Q: What does transition-state theory on r²SCAN+rVV10 give for the reaction O-H* + Si2Cl6 → O-SiCl3* + SiHCl3 on methylated amorphous SiO2 with 2.8 Si-CH3/nm² and 1.4 OH/nm² (model of SiOCH) (surface cell area 1.45 nm², p = 10 Pa) (remark: this method missed its lab check on sticking probabilities; one patch of a glass that a learned potential made; the slab may have a lower form; with estimated vibrations)?
A: The log10 of the net turnover frequency in s⁻¹ at 150 °C, neglecting competing reactions is -14.8, the log10 of the net turnover frequency in s⁻¹ at 250 °C, neglecting competing reactions is -12.4, the log10 of the net turnover frequency in s⁻¹ at 350 °C, neglecting competing reactions is -10.7 and the log10 of the net turnover frequency in s⁻¹ at 450 °C, neglecting competing reactions is -9.4.